Q: What does r2SCAN+rVV10 give for tetragonal BiOCl in P4/nmm?
A: The mean vibrational wavenumber of the Bi sublattice is 100 cm⁻¹, the mean vibrational wavenumber of the O sublattice is 392 cm⁻¹ and the mean vibrational wavenumber of the Cl sublattice is 153 cm⁻¹.